Computed values

With r²SCAN, we obtain for the zirconium technetium silicide ZrTcSi (space group P-62m) a formation energy of -0.9 eV/atom.

Calculations on KHS (space group P21/m) with the Bethe-Salpeter equation (on r2SCAN's bands) yield a total oscillator strength of the first bright exciton of 0.16 per nm³, a height of the lowest singlet exciton above the lowest triplet of 650.9 meV, a best-polarised oscillator strength of the first bright exciton of 0.5 per nm³, a binding energy of the lowest singlet exciton by the Bethe-Salpeter equation of 1.246 eV and a height of the first bright exciton above the lowest singlet of 74 meV.

With PBEsol, we obtain for CuScSe2 (space group P3m1) a largest longitudinal piezoelectric stress coefficient of 0.39 C/m², a largest longitudinal piezoelectric strain coefficient of 4.4 pC/N, a largest longitudinal piezoelectric voltage coefficient of 20.9 mV m/N, a largest piezoelectric shear coefficient of 8.1 pC/N, a hydrostatic piezoelectric coefficient of 2.5 pC/N and a largest coupling of a longitudinal thickness vibration of 0.6 %.

With r²SCAN, we obtain for the indium protactinium oxide InPaO4 (space group R-3m) a static dielectric constant of 25.

Calculations on the nickel silicide NiSi8 (space group R3m) with r²SCAN yield a formation energy of 0.0 eV/atom.

With r2SCAN+rVV10, we obtain for In3P2SI (space group Pmn2_1) a magnetic moment of 0.0 μB/atom.

Calculations on intermetallic YHgTlPb (space group P4/mmm) with r²SCAN yield a calculated band gap of 0.0 eV.

With r2SCAN+rVV10, we obtain for ThPCl (space group P4/nmm) a density of 5.94 g/cm³ and a cohesive energy of 5.50 eV/atom.